{"compound": "Si: silicon with 3 B added and 1 Si removed, in charge state −1, structure 55c7c5", "method": "PBEsol", "energy referenced to the starting point [eV]": -0.88}